TaN (space group P-6m2) (WC-type structure, in hydrostatic tension) was studied in r2SCAN, where its distance between the Ta-N neighbours that the load stretches most (at 10% mean linear strain) equals 2.445 Å.